Q: What does r²SCAN+SOC give for La2Cu3Ga4Al (space group P-4m2)?
A: The N(E) within ~0.4 eV of EF is 0.440 states/eV per atom.